First-principles data

ordered W0.25Mo0.75 (P4/mmm), biaxial ε∥ = +1.5%, (001) plane by DFT (PBEsol) => density of states within about 0.2 eV of the Fermi level 0.572 states/eV per atom, mean Fermi velocity 4.769 10⁵ m/s, energy relative to the unstrained cell 11.35 meV/atom, mean in-plane stress, positive in tension 7.830 GPa
TiGe2TaO6 (Fm-3m), at 8 GPa by optB86b-vdW => density of states within about 0.2 eV of the Fermi level 0.423 states/eV per atom
VWS2Se2 (P-6m2) by r2SCAN meta-GGA => density of states within about 0.2 eV of the Fermi level 0.263 states/eV per atom, spin polarisation near the Fermi level -46.57 %, largest spin moment on one atom 0.970 μB
B11 TiCu, uniaxial strain ε = +1.6% along [100] by AM05 => density of states within about 0.2 eV of the Fermi level 0.629 states/eV per atom, mean Fermi velocity 3.730 10⁵ m/s
HfSi (Cmmm) by r2SCAN meta-GGA => density of states within about 0.2 eV of the Fermi level 0.419 states/eV per atom
GaAlNSb (P3m1) by DFT (PBEsol) (remark: doubtful) => density of states within about 0.2 eV of the Fermi level 0.288 states/eV per atom, mean Fermi velocity 7.693 10⁵ m/s
NiCu3Al4 (P4/mmm) by vdW-DF-C09 => density of states within about 0.2 eV of the Fermi level 0.229 states/eV per atom
CdI2-type PtSe2 by r2SCAN meta-GGA => density of states within about 0.2 eV of the Fermi level 0.199 states/eV per atom, mean Fermi velocity 4.519 10⁵ m/s
TaRe2S5Se, 2D sheet, uniaxial strain of +2.4% in the sheet plane, transverse to the shortest primitive vector by DFT (PBEsol) (remark: doubtful: the average over energy may be far from the value at the Fermi level itself, and can even change the other way) => density of states within about 0.2 eV of the Fermi level 0.380 states/eV per atom
HfGa (P-6m2) by revPBE => density of states within about 0.2 eV of the Fermi level 1.076 states/eV per atom, mean Fermi velocity 3.802 10⁵ m/s
CdI2-type FeBr2 by DFT-LDA => density of states within about 0.2 eV of the Fermi level 1.030 states/eV per atom, mean Fermi velocity 1.078 10⁵ m/s, spin polarisation near the Fermi level -100 %, largest spin moment on one atom 3.452 μB; vs experiment: ordered moment 4.4 μB (hexagonal, for Fe, neutron diffraction)
Bi2RuAlO6 (C2/m) by SCAN => density of states within about 0.2 eV of the Fermi level 0.404 states/eV per atom
PdCuAuAl (F-43m), at 5 gigapascals by DFT (PBE) => density of states within about 0.2 eV of the Fermi level 0.317 states/eV per atom, mean Fermi velocity 11.08 10⁵ m/s
NbSnS4 (P2/m), -1.5% uniaxial strain along [010] by optB88-vdW => density of states within about 0.2 eV of the Fermi level 0.422 states/eV per atom
Fe2Co3Ni3 (P-4m2) by DFT (PBEsol) => density of states within about 0.2 eV of the Fermi level 0.769 states/eV per atom, spin polarisation near the Fermi level -50.31 %, largest spin moment on one atom 2.700 μB
AlBAs2 (P-3m1) by r²SCAN+rVV10 => density of states within about 0.2 eV of the Fermi level 0.288 states/eV per atom